First-principles data

[DD-PBE0 on HSE06 geometries] HfZrO4 in Pc, no. 7, F-for-O substitution paired with an Y-for-Hf substitution (F_O–Y_Hf), polar orthorhombic phase, Hf and Zr in alternate (001) planes, charge +1, spin 1/2, on the O site with 2 Hf and 1 Zr at a mean 2.11 Å, about C1 symmetry, nucleus: Zr with 7 O at 2.09 to 2.26 Å, 2.12 Å from the atom with the most spin (remark: a lower, rearranged state exists; the sign means little, as η is near 1): e²qQ/h (⁹¹Zr) = -15.2 MHz
[r²SCAN on HSE06 geometries] monoclinic ZrO2, Al-for-Zr substitution paired with a N-for-O substitution (Al_Zr–N_O), charge +3, spin 1/2, on the O site with 3 Zr at a mean 2.09 Å, about C1 symmetry, nucleus: Zr with 7 O at 2.03 to 2.40 Å, 3.38 Å from the atom with the most spin: e²qQ/h (⁹¹Zr) = -40.0 MHz, atomic spin population (Voronoi partitioning) = 0.005 electrons
[DD-PBE0 on HSE06 geometries] zircon-type ZrSiO4, oxygen–silicon divacancy (v_O–v_Si), charge -1, spin 1/2, about C1 symmetry, nucleus: Zr with 8 O at 2.07 to 2.28 Å, 2.07 Å from the atom with the most spin (remark: this charge is never the stable one): e²qQ/h (⁹¹Zr) = -28.1 MHz, atomic spin population (Voronoi partitioning) = -0.005 electrons
[DD-PBE0 on HSE06 geometries] polar orthorhombic HfO2 in Pca2_1, no. 29, Si-for-Hf substitution paired with a Zr-for-Hf substitution (Si_Hf–Zr_Hf), charge -1, spin 1/2, about C1 symmetry, nucleus: Zr with 7 O at 2.06 to 2.26 Å, part of the defect, 3.26 Å from the atom with the most spin (remark: the electron may be partly the host's own): e²qQ/h (⁹¹Zr) = 26.4 MHz, atomic spin population (Voronoi partitioning) = 0.006 electrons
[PBEsol on HSE06 geometries] low quartz (SiO2), B-for-Si substitution paired with a Zr-for-Si substitution (B_Si–Zr_Si), charge 0, spin 1/2, about C1 symmetry, nucleus: Zr with 5 O at 1.91 to 2.84 Å, part of the defect, 2.06 Å from the atom with the most spin: e²qQ/h (⁹¹Zr) = 33.4 MHz, atomic spin population (Voronoi partitioning) = 0.005 electrons